Computed values

We ran r²SCAN on tetragonal TiNi$_{2}$Si$_{3}$ (I4/mmm, no. 139) and found that its interband ε$_{2}$ at 3 eV is 18 and its interband ε$_{2}$ at 5 eV is 11.